Calculated properties

HSE06 ΔSCF on r²SCAN+rVV10 geometries predicts that a surface Si atom (bonded to H and 3 Si, and to Ni of the adsorbate; 0.2 Å below the adsorbate-free surface's top heavy atom) beside the adsorbed product of the step Si-H* + Ni(iPr-amd)2 → Si-Ni(iPr-amd)* + HiPr-amd (iPr-amd = N,N'-diisopropylacetamidinato) on Si(100)-(2×1), with one H on each dimer atom (coverage 0.85 per nm²) (remark: its lab check passed, but had no case like this; the product may have lower forms) has a Si 2p3/2 binding energy (referenced to the vacuum level of the adsorbate-free surface, calibrated to one measured line) of 104.18 eV and a XPS chemical shift of Si 2p3/2 from the substrate component of 0.27 eV.
DFT-LDA predicts that perovskite (BaTiO3)_8 containing 1 substitutional C at Ti positions (unstressed R3m cell, pseudocubic setting a ≤ b ≤ c, monodomain, constant strain, 0 K) (remark: the same calculation in r2SCAN+rVV10 missed its lab check; functionals give different forms of the perovskite cell; seems to include a switch that may be irreversible; the cell is polar, so this may be a frozen ferroelectric's response) has an effective k value along c over ±1 MV/cm of 149, a field-induced polarization at 1 MV/cm along c (stiffer field polarity) of 4.53 μC/cm², an energy storage density at 1 MV/cm in the stiffer direction along the c axis of 2.08 J/cm³, an induced polarization P_ind at E = 1 MV/cm (along c, softer polarity) of 21.63 μC/cm² and a stored energy density W at E = 1 MV/cm (E ∥ c, softer sense) of 9.06 J/cm³.
HSE06 hybrid DFT predicts that substitutional nitrogen (N_O) with additional hydrogen near the a-Al2O3/a-InGaZn4O7 heterointerface (2.2 Å from interface 1 on the amorphous InGaZn4O7 side) (remark: one site in one model; includes a wider rearrangement of the stack; the passivant doesn't stay bonded at the defect; its depth differs with its charge; not checked against measurements) has an energy required to remove the H atom to a free neutral atom at fixed defect charge +5 of 3.80 eV, an energy required to remove the H atom to a free neutral atom at fixed defect charge +2 of 3.19 eV and an energy gain on capture of a free H atom (positive if bound), Fermi level at the centre of the a-InGaZn4O7 gap of 3.72 eV.
HSE06 hybrid DFT gives the complex formed by the O vacancy and Al at the Zr position in monoclinic ZrO2 (charge +2, spin 1/2, on the O site with 3 Zr at a mean 2.09 Å, about C1 symmetry, nucleus: Al with 5 O at 1.85 to 1.91 Å, part of the defect, 1.86 Å from the atom with the most spin) (remark: the isotropic part lacks core polarization) an a_iso(²⁷Al) of -29.0 MHz and a ²⁷Al anisotropic hyperfine constant b (A∥ = a + 2b) of 1.29 MHz.
r²SCAN+rVV10 predicts that the etch step CHF3(g) → CHF2 (on 1 O and 2 Sr) + F (on 4 Sr and 1 Ti), with the surface's Ti-O, Sr-O and Sr-O parted (CHF3 breaking its C-F bond) on bare tetragonal SrTiO3(001), SrO-ended (1.21 nm² cell) has a zero-point energy correction to the reaction energy, from separated reactants to product of -0.02 eV.
LAK on r²SCAN geometries predicts that an O atom (bonded to 1 In and 3 Zn; 2.34 Å from the defect) at an O vacancy holding one H (charge +1; as H on metal; the missing O was bonded to 5 Zn; nearest metals Zn at 1.9 Å, Zn at 2.0 Å, Zn at 2.1 Å, Zn at 2.4 Å and Zn at 2.5 Å) in amorphous In-Zn oxide (In:Zn = 1:2) (remark: such values missed their lab check; a learned potential made the glass) has a C_Q(¹⁷O) of 2.95 MHz.
RPBE//r²SCAN+rVV10 gives initially bare W(110), after adsorbing 3.5 I per nm² (0.85 nm² cell) (remark: r2SCAN+rVV10 missed its lab check on level shifts) an electronic work function of 3.88 eV and a work function change relative to the unmodified surface of -0.76 eV.
r2SCAN meta-GGA predicts that an O atom (bonded to 2 In and 2 Zn; to 2 In and 1 Zn without the defect; 3.34 Å from the defect) at an O vacancy holding two H (charge +2; as one H on metal and a hydroxyl; the missing O was bonded to 4 In; nearest metals In at 2.2 Å, In at 2.2 Å, In at 2.5 Å, Zn at 3.0 Å and In at 3.1 Å) in amorphous indium gallium zinc oxide with an atomic ratio of In:Ga:Zn = 2:1:3 (remark: such values missed their lab check; a learned potential made the glass; includes a lasting rearrangement of the glass) has a C_Q(¹⁷O) of -3.40 MHz and an electric-field-gradient (EFG) asymmetry η of 0.60.
r²SCAN+rVV10 on rev-vdW-DF2 geometries predicts that an ordered monolayer of the amine C4H11N (R-NH2 → RNH2*, R = butyl) on clean Pd(111) (Γ = 5.09 molecules nm⁻², 1/cell) (remark: not checked against measurements; r2SCAN+rVV10's magnetism here may be an artefact) has an energy change per molecule on reaction of the gas with the uncoated surface (negative if energy is released) of -1.22 eV and a WF of the uncoated surface of 5.34 eV.
optB86b-vdW on r²SCAN geometries gives Bi at the Nb position in hexagonal NbSi2 [No. 180] (remark: not checked against measurements) a Bi impurity formation energy, referenced to bulk Bi and bulk Nb of 6.08 eV.
r²SCAN+rVV10 gives the reaction Mg-O + NH3 → Mg-NH2 + H-O of one molecule with one Mg-O bond in amorphous phase of MgSiO3 (at a single 1.91 Å bond chosen for a low-lying transition state, where the attacked Mg has 5 O neighbours and the leaving O has 1 Si and 2 Mg neighbours at 88° and 170° to that bond, in the product) (remark: a learned potential made the glass; other bonds change too; the attacked bond doesn't fully break) a Bader charge on the attacked Mg atom of 1.71 e, a Bader charge on the leaving O atom of -1.54 e, a Bader charge on the N atom of the molecule of -1.51 e and a net Bader charge on the transferring H of 0.67 e.
PBE0-D3(BJ)//ωB97X-D3(BJ) predicts that the gas-phase protolysis Al(CH3CH(CH3)O)(CH3)2 + CH3C(O)OH → Al(CH3C(O)O)(CH3)2 + CH3CH(CH3)OH has a ΔH of reaction at 298 K of -75.0 kJ/mol.
HSE06 on r²SCAN geometries predicts that an O atom (bonded to 1 In and 3 Zn; 3.87 Å from the defect) at an O vacancy with one H 2.4 Å away (charge -1; as H on metal; the missing O was bonded to 1 In and 3 Zn; the metals nearest to the vacant site are In at 1.7 Å, Zn at 1.8 Å, Zn at 2.0 Å, Zn at 2.3 Å and In at 3.3 Å) in a-InZnO (In:Zn = 1:3) (remark: such values missed their lab check; a learned potential made the glass; it may ionize in a larger cell; metals trap two of the electrons, and in HSE06 such forms are almost never as stable as charge +1; the sign means little, as η is near 1) has a C_Q(¹⁷O) of 2.17 MHz.
LAK on r²SCAN geometries predicts that an O atom (bonded to 4 In at 2.14 to 2.28 Å) in a-InZnO (In:Zn = 5:1) (pristine, quenched model 4) (remark: such values missed their lab check; a learned potential made the glass; the sign means little, as η is near 1) has a C_Q(¹⁷O) of -1.46 MHz.
rev-vdW-DF2 gives an ordered monolayer of the carboxylic acid C9H18O2 (R-COOH → RCOO* + ½ H2, R = octyl) on bare WC(0001), ending in W (Γ = 4.55 molecules nm⁻², 1/cell) (remark: a carboxylate has bent over, and binds through its carbon too) a number of gauche torsions along the tails, N_g of 0 per cell, an average number of molecule–surface bonds of 5 per molecule, a mean bond length between adsorbate O and surface W of 2.02 Å and a mean bond length between adsorbate C and surface W of 2.49 Å.
r2SCAN meta-GGA gives an In atom (with a share of the trapped electrons; neighbours O at 2.15, 2.17, 2.18, 2.22 and 2.29 Å; nearest metal In at 2.94 Å; 1.89 Å from the defect) at an O vacancy with one H 2.5 Å away (charge -1; as H on metal; the missing O was bonded to 2 In and 2 Zn; the metals nearest to the vacant site are In at 1.6 Å, In at 1.9 Å, In at 2.5 Å, Zn at 2.5 Å and Zn at 2.8 Å) in amorphous indium gallium zinc oxide with an atomic ratio of In:Ga:Zn = 5:1:6 (remark: such values missed their lab check, which had only other elements; a learned potential made the glass; it may ionize in a larger cell; metals trap two of the electrons, and in HSE06 such forms are almost never as stable as charge +1; includes a lasting rearrangement of the glass) a ¹¹⁵In quadrupolar coupling constant C_Q of 88 MHz and an electric-field-gradient (EFG) asymmetry η of 0.67.
r²SCAN+rVV10 predicts that the etch step (*GeH)(*Si)2Si(OH) + HCl(g) → (*GeH)(*Si)2SiCl + H2O(g) (HCl replacing OH) on Si0.5Ge0.5(100) with Si–OH and Ge–H on every dimer, alternating between the two sides of the row (initial d(Si–O) = 1.66 Å, d(Si–Si) = 2.35 and 2.36 Å, d(Si–Ge) = 2.47 Å at the reacting Si, 1.66 Å bond cleaved, 1.22 nm² supercell) (remark: not checked against measurements; one random arrangement of the alloy) has an initial-state adsorption energy E_ad (negative for binding) of -0.47 eV, a relative energy of the separated products (separated reactants = 0) of -0.23 eV, an energy of the adsorbed products relative to the separated reactants of -0.65 eV and an energy required to desorb the volatile reaction product of 0.42 eV.
r2SCAN meta-GGA gives monoclinic (P21/c) HfO2 with Mg on 3.12% of the cation sites and Ta on 6.25% of the cation sites (stress-free, one quasi-random Hf29Ta2MgO64 cell) (remark: not checked against measurements) an average ion-clamped dielectric constant ε_∞ of 4.58.
HSE06-D3(BJ)//r²SCAN+rVV10 gives the reaction Sn* + 4 F* + HNMe2(g) → Sn vacancy + SnF3(NMe2)(g) + HF(g) at a top Sn atom (originally bonded to 5 O and 1 F) on fluorinated (110) surface of rutile SnO2 bearing 9.3 F atoms per nm² (cell area 1.29 nm²) (remark: r2SCAN+rVV10 missed its lab check on which materials etch; sensitive to the slab's thickness) an overall energy of reaction per atom etched of 5.98 eV.
r²SCAN on HSE06 geometries gives the complex formed by Zn at the In position and Zn at the In position in bixbyite In2O3 [No. 206] (charge -1, spin 1/2, on the In site with 6 O at a mean 2.18 Å and the In site with 6 O at a mean 2.19 Å, about C1 symmetry, nucleus: O with 1 Zn at 2.07 Å and 2 In at 2.25 Å, with the most spin) (remark: this charge is never the stable one) a ¹⁷O nuclear quadrupole coupling e²Qq/h of -10.7 MHz and a net unpaired spin inside the atomic Voronoi polyhedron of 0.616 electrons.
HSE06 hybrid DFT predicts that Ir at the Sc position in monoclinic ordered Sc0.125Al0.875N [No. 8] (ordered alloy) (remark: spin-orbit coupling matters here, and is left out; less sure for a partly filled d or f shell; a charge may not be stable; the host's gap may be too narrow) has a (-2/-3) CTL above the VBM of 5.11 eV, a (-2/-3) CTL below the CBM of 0.24 eV, a (-3/-4) CTL above the VBM of 5.29 eV and a (-3/-4) CTL below the CBM of 0.05 eV.
r2SCAN meta-GGA gives vanadium at the Mo position in cubic Mo3Al [No. 223] (Δμ_i ≤ 0 and vacancy E_f ≥ 0 as the only bounds on the rich limits, no limits from other compounds) (remark: not checked against measurements) a solution energy of V under Mo-rich conditions, relative to bulk V of -0.18 eV and a solution energy of V under Al-rich conditions, relative to bulk V of -0.52 eV.
LAK ΔSCF on r²SCAN geometries predicts that an In atom (neighbours O at 2.12, 2.17, 2.18, 2.21 and 2.39 Å; H at 1.82 Å; nearest metal Ga at 3.15 Å; 1.82 Å from the defect) at an O vacancy with one H 2.6 Å away (charge -1; as H on metal; the missing O was bonded to 3 In; the metals nearest to the vacant site are In at 1.9 Å, In at 2.2 Å, In at 2.3 Å, In at 2.9 Å and Zn at 3.2 Å) in amorphous indium gallium zinc oxide with an atomic ratio of In:Ga:Zn = 10:1:1 (remark: not checked against measurements; a learned potential made the glass; it may ionize in a larger cell; metals trap two of the electrons, and in HSE06 such forms are almost never as stable as charge +1; without the cell's charged background, about 0.2 eV higher per unit of positive charge) has a core-electron binding energy shift ΔCEBE of In 3d from the In mean in the defect-free film of -0.37 eV.
CCSD(T)//ωB97X-D3(BJ) predicts that the gas-phase dissociative ionization e⁻ + MoO2Cl(NMe2) → MoOCl(NMe2) + O⁺ + 2 e⁻ (remark: not checked against measurements; a large triples correction; a ground state's spin is unsure) has a 0 K thermochemical limit for the reaction of 20.19 eV.
HSE06 hybrid DFT predicts that a V_N–H complex near the pseudomorphic Al0.25Ga0.75N/GaN(0001) interface (1.6 Å into the Al0.25Ga0.75N from interface 2, the N face, (000-1), of GaN against Al0.25Ga0.75N) (remark: one site in one model; the passivant doesn't stay bonded at the defect; not checked against measurements) has a passivation reaction energy relative to H2 molecules, with the Fermi level at GaN midgap (negative if exothermic) of 0.07 eV.
r²SCAN+rVV10 predicts that Sn4 cluster adsorbed on clean ZrN(100) (lowest in energy among the heaped or upright isomers) has a minimum Sn-Sn interatomic distance in the cluster of 2.81 Å, a shortest distance to a surface N atom of 2.33 Å, a sum of the Bader charges of the cluster atoms of -1.00 e, a net spin magnetisation of the cluster by Hirshfeld partitioning of 0.0 μB and an adhesion energy relative to the free cluster frozen in its supported geometry (positive = bound) of 7.31 eV.
HSEsol gives the complex formed by the Mg vacancy and Al at the Mg position in rock salt MgO (lowest-energy configuration for each charge state) (remark: not checked against measurements) an acceptor ionization energy (0/-1) of 0.68 eV, a pressure coefficient of the (0/-1) charge transition level with respect to the valence band edge of 4 meV/GPa and a ∂(E_CBM − ε(0/-1))/∂P of 60 meV/GPa.
PBEsol on HSE06 geometries gives the complex formed by the O vacancy and Sc at the Hf position in monoclinic HfO2 (charge 0, spin 1/2, on the O site with 3 Hf at a mean 2.08 Å, about C1 symmetry, nucleus: O with 3 Hf at 2.05 to 2.11 Å, 2.11 Å from the atom with the most spin) (remark: the sign means little, as η is near 1) a ¹⁷O nuclear quadrupole coupling e²Qq/h of -1.22 MHz.
LAK on r²SCAN geometries predicts that a Zn atom (bonded to 4 O; 3.52 Å from the defect) at an O vacancy (charge 0; the missing O was bonded to 2 In and 2 Ga; nearest metals Ga at 1.6 Å, In at 2.0 Å, In at 2.2 Å, Ga at 2.2 Å and Zn at 3.5 Å) in amorphous indium gallium zinc oxide with an atomic ratio of In:Ga:Zn = 2:3:1 (remark: such values missed their lab check; a learned potential made the glass) has a ⁶⁷Zn quadrupole coupling constant (C_Q) of 29.0 MHz.
rev-vdW-DF2 predicts that the reaction Ru(Me-amd)2(CO)2* → Ru(Me-amd)2(CO)* + CO* on Ru(0001) precovered with 5.7 NH per nm² (1.59 nm² cell, Me-amd: N,N'-dimethylacetamidinate) has a breaking Ru-C bond distance at the TS of 2.61 Å, a magnitude of the TS imaginary frequency with the slab atoms held fixed of 218 cm^-1, a net QTAIM charge on the adsorbate in the transition state of -1.22 e and a zero-point vibrational energy correction to the forward reaction barrier of -0.04 eV.
PBEsol on r²SCAN geometries predicts that Cr diffusion by exchange with a vacancy in cubic PtAl2 [No. 225] (Al-site species + V_Al pair, chemical-potential range cut off by elemental precipitation or spontaneous vacancies, stability against other compounds not imposed) (remark: the same calculation in r2SCAN missed its lab check; diffusion in real samples may be far faster) has an E_a for diffusion, equilibrium c_v, Pt-rich of 2.15 eV and an E_a for diffusion, equilibrium c_v, Al-rich of 3.45 eV.
RPBE on r²SCAN geometries predicts that Re at the Si position in tetragonal MoSi2 [No. 139] (remark: not checked against measurements; may not be converged with the cell's size) has a Re impurity formation energy, referenced to bulk Re and bulk Si of 3.87 eV.